Crystal	System	Functional	Remark	Result
RuCl2(CO)3/Ru(0001) adsorption system	-	rev-vdW-DF2	this method missed its lab check on binding energies; some starts fell apart, so it may be short-lived	harmonic free energy of adsorption at 10 Pa (200 °C) -3.48 eV; harmonic free energy of adsorption at 10 Pa (300 °C) -3.21 eV; harmonic free energy of adsorption at 10 Pa (400 °C) -2.93 eV
α-cristobalite SiO2(101) with 4.9 single silanols per nm²	N atom (in C4H12NSi; bonded to 2 C and Si; accepting an H bond from O) of the adsorbed product of the step O-H* + SiMe2(NMe2)2 → O-SiMe2(NMe2)* + HNMe2, coverage 0.61 per nm²	PBEsol ΔSCF on r²SCAN+rVV10 geometries	its lab check passed, but had no case like this; the product may have lower forms	core-level N 1s binding energy (from the vacuum level of the adsorbate-free surface, calibrated to one measured line) 404.71 eV
gas-phase reaction Ir(allyl)(chd) → Ir(chd) + allyl	chd: 1,3-cyclohexadiene	PBE0-D3(BJ)	-	shortest Ir-C distance to the leaving ligand in the reactant 2.140 Å; longest Ir-C distance to the leaving ligand in the reactant 2.175 Å; total Wiberg-Mayer bond order to the leaving ligand 1.24; Bader charge on the leaving ligand in the reactant -0.26 e; electronic dissociation energy to unrelaxed fragments 487 kJ/mol
subsurface fluorine occupying an interstitial position in Si-terminated tetragonal MoSi2(112)	the most weakly bound atom of an adsorbed layer of 4.8 F atoms/nm² (4 per cell), with the others left on the surface, most stable site 2.15 to 4.3 Å deep	BEEF-vdW on rescaled rev-vdW-DF2 geometries	the same calculation in rev-vdW-DF2 missed its lab check on pure metals; metastable, as a structure with a displaced host atom lies lower	energy relative to F on the surface 5.78 eV